First-principles data

compound	functional	remark	E_th (thermochemical, 0 K) [eV]
gas-phase ion-pair formation e⁻ + VMe2 → VMe⁺ + CH3⁻ + e⁻	r²SCAN-D4//ωB97X-D3(BJ)	not checked against measurements; a structure keeps a stray imaginary mode	9.37
gas-phase dissociative ionization e⁻ + GeH2(iBu) → GeH(iBu)⁺ + H + 2 e⁻	r²SCAN-D4//ωB97X-D3(BJ)	not checked against measurements	10.22
the gas-phase dissociative electron attachment e⁻ + ZnCl → Zn + Cl⁻	B2GP-PLYP-D3(BJ)//ωB97X-D3(BJ)	not checked against measurements	-1.41
the gas-phase dissociative ionization e⁻ + W(tBu)Cl5 → WCl5 + tBu⁺ + 2 e⁻	ωB97M-V//ωB97X-D3(BJ)	not checked against measurements	7.07